formula  space group  method  formation energy per H atom by the RPA [eV]
Ti$_4$H$_9$  #139  derived from the RPA on formation and cohesion (on r2SCAN's orbitals)  -0.519
perovskite CsCaH3  Pm-3m  derived from the RPA on formation and cohesion (on r2SCAN's orbitals)  -0.865